{"formula": "MgMnSeTe", "sg": "Pm", "case": "+2% uniaxial strain along [001]", "xc": "PBEsol", "largest on-site spin moment [μB]": 4.176, "ΔE vs. the undeformed cell [meV per atom]": 2.113, "uniaxial tensile stress (negative in compression) [GPa]": 1.561}